Calculated properties

SnTi4C3 [No. 166] / PET-OMAD, harmonic, on a structure that the potential relaxed and DFT didn't / wavenumber of the lowest-lying q = 0 optical phonon computed with an ML potential (negative for an unstable mode) 76 1/cm / ML-potential frequency of the top Gamma-point phonon excluding the LO shift 664 1/cm / lowest phonon frequency at cell-doubling wavevectors from a machine-learning potential (negative if imaginary) 43 1/cm / most negative phonon frequency (MLIP, 0 if no imaginary modes) 0 1/cm / MLIP maximum phonon frequency 680 1/cm / average phonon frequency from a machine-learning interatomic potential 374 1/cm